{"compound": "InVO4-V", "system": "biaxially strained by +3% in the (001) plane, cell otherwise fixed", "method": "r²SCAN", "nearest-neighbor distance averaged over all atoms [Å]": 1.847, "shortest In–neighbor distance in the first coordination shell [Å]": 2.115, "distance from In to its farthest first-shell neighbor [Å]": 2.430}
{"compound": "tetragonal Pt8B3C", "space_group": "P422", "system": "keeping the Fe8B3C lattice", "method": "r²SCAN", "nearest-neighbor distance averaged over all atoms [Å]": 2.145, "average nearest-neighbor distance at the 15-coordinate Pt site [Å]": 2.495}
{"compound": "trigonal SrMgAu2Sn2", "space_group": "P-3m1", "system": "keeping the SrMgAu2Ga2 lattice", "method": "r²SCAN", "nearest-neighbor distance averaged over all atoms [Å]": 2.765, "average nearest-neighbor distance at the 7-coordinate Sn site [Å]": 2.900}
{"compound": "tetragonal CrFe5Ir2N2", "space_group": "I4/mmm", "method": "r²SCAN", "remark": "doubtful", "nearest-neighbor distance averaged over all atoms [Å]": 2.076, "unit-cell edge length a [Å]": 5.445, "unit cell dimension c [Å]": 7.659, "average nearest-neighbor distance around Cr (CN = 2) [Å]": 1.932, "average nearest-neighbor distance around Fe (CN = 2) [Å]": 1.920}
{"compound": "BaPdPt2O6", "space_group": "Cmmm", "system": "on the lattice of SrPdPt2O6", "method": "r²SCAN", "nearest-neighbor distance averaged over all atoms [Å]": 2.043, "average nearest-neighbor distance at the 8-coordinate Ba site [Å]": 2.565}
{"compound": "rhombohedral Ta2NbMo3", "space_group": "R-3m", "system": "keeping the Hf2NbMo3 lattice", "method": "r²SCAN", "nearest-neighbor distance averaged over all atoms [Å]": 2.834, "average nearest-neighbor distance at the 16-coordinate Ta site [Å]": 3.190}
{"compound": "scheelite-type CaMoO4", "space_group": "I41/a", "system": "under uniaxial strain of +2% in the [001] direction, other dimensions fixed", "method": "r²SCAN", "nearest-neighbor distance averaged over all atoms [Å]": 1.893, "shortest O–neighbor distance in the first coordination shell [Å]": 1.777, "distance from O to its farthest first-shell neighbor [Å]": 1.777}
{"compound": "CdHgZn2Se4", "space_group": "P-42m", "system": "on the lattice of CdHgZn2S4", "method": "r²SCAN", "nearest-neighbor distance averaged over all atoms [Å]": 2.401, "average nearest-neighbor distance at the 4-coordinate Se site [Å]": 2.446}
{"compound": "tetragonal SrCaLa2Au", "space_group": "P4/mmm", "system": "keeping the SrCaLa2Rh lattice", "method": "r²SCAN", "nearest-neighbor distance averaged over all atoms [Å]": 3.080, "average nearest-neighbor distance at the 6-coordinate Au site [Å]": 2.875}
{"compound": "rhombohedral W2Co3Cu", "space_group": "R-3m", "system": "keeping the Nb2Co3Cu lattice", "method": "PBEsol", "nearest-neighbor distance averaged over all atoms [Å]": 2.483, "average nearest-neighbor distance at the 16-coordinate W site [Å]": 2.806}
{"compound": "orthorhombic Ga3BP3As", "space_group": "Amm2", "system": "keeping the Ga3BP3Sb lattice", "method": "r²SCAN", "nearest-neighbor distance averaged over all atoms [Å]": 2.225, "average nearest-neighbor distance at the 4-coordinate As site [Å]": 2.403}
{"compound": "rhombohedral RbLi2YCl6", "space_group": "R-3", "system": "+1.8% [0001]/[1-100] shear strain", "method": "HSE06", "nearest-neighbor distance averaged over all atoms [Å]": 2.621, "shortest Cl–neighbor distance in the first coordination shell [Å]": 2.533, "distance from Cl to its farthest first-shell neighbor [Å]": 2.703}